Calculated properties

We ran ωB97M-V/SMD//B3LYP-D4 on the aqueous cleavage of the Si-N bond of Si(NH2)2F-NHSiH3 (a cluster model of silicon nitride) by OH⁻ (2 further explicit waters, etchant at 1 mol/L, associative path) (remark: this method missed its lab check) and found that its Gibbs free energy of the reactant complex relative to the separated reactants at 25 °C is 27.5 kJ mol⁻¹, its free energy of TS1 (Si–O formation with H transfer) relative to the isolated reactants at 25 °C is 49.4 kJ mol⁻¹, its Gibbs free energy of the first intermediate (adduct) relative to the separated reactants at 25 °C is -13.4 kJ mol⁻¹, its ΔG of TS2 vs. separated reactants (H transfer, 25 °C) is 23.3 kJ mol⁻¹, its relative free energy at 25 °C of the adduct formed as the second intermediate, with the sum of the isolated reactants set to zero is 19.1 kJ mol⁻¹ and its ΔG(isolated reactants → TS3) at 25 °C with Si-N bond breaking and H transfer in TS3 is 22.2 kJ mol⁻¹.
When the aqueous cleavage of the Si-O bond of Si(OH)2F-OH by F⁻ (3 further explicit waters, etchant at 1 mol/L, associative path) is calculated with ωB97M-V/C-PCM//B3LYP-D4 (remark: this method missed its lab check), the Gibbs free energy of the reactant complex relative to the separated reactants at 25 °C is -2.6 kJ mol⁻¹, the Gibbs free energy change at 25 °C from the separated reactants to transition state 1 (Si-F bond-forming step) is 15.9 kJ mol⁻¹, the G(adduct intermediate) − G(separated reactants) at 25 °C is -5.7 kJ mol⁻¹, the free energy of the second transition state (Si–O bond breaking and hydrogen transfer) with respect to the isolated reactants at 25 °C is 63.6 kJ mol⁻¹ and the ΔG(separated reactants → product complex) at 25 °C is -4.8 kJ mol⁻¹.